At the DFT (r2SCAN) level, an added argon atom in amorphous Ta36Si14N50 (in one cell, at the most stable site, with nearby atoms N 2.69, Ta 2.72, Ta 2.75, N 2.78, N 2.88, N 2.88, Ta 3.11, Ta 3.38 Å away, without zero-point energy) (remark: not checked against measurements; a most stable site has a host atom moved to another place, and a lower one may have been missed; a learned potential made the glass) shows a solution energy at the most stable site (per atom, from Ar gas) of 2.10 eV.